PBEsol predicts that the Ga2AlAs3 (010) surface (space group Imm2, orthorhombic) (film 18.1 angstroms in thickness) has a γ_surf of 0.7 J/m². r2SCAN predicts that the TaTiC2 (110) surface (space group P4/mmm, tetragonal) (film 8.8 angstroms in thickness) (remark: doubtful: it includes the strain energy of another functional's geometry) has a γ_surf of 1.7 J/m².